First-principles data

crystal	symmetry	case	theory	remark	result	expt.
In5Hf2(100) slab	P4/mbm	10.2 Å thick film	r²SCAN	-	mean distance to the nearest neighbour 2.966 Å; distance between the film's outermost nuclei 9.357 Å; shortest distance between two atoms 2.828 Å	-
L12 FePt3	Pm-3m	-	r²SCAN	not the ground state	lattice constant a 3.889 Å	a = 3.86 Å (L1_2 cubic)
CdI2-type vanadium dibromide	-	two-dimensional crystal, 2-layer-thick film	MS0	not the ground state	ionization energy 5.30 eV	-
Ta2Nb3VC3	P3m1	neutral Nb-on-Ta antisite (site 2 of 2), 36-atom cell	HSE06	-	density of states within about 0.4 eV of the Fermi level 0.271 states/eV per atom	-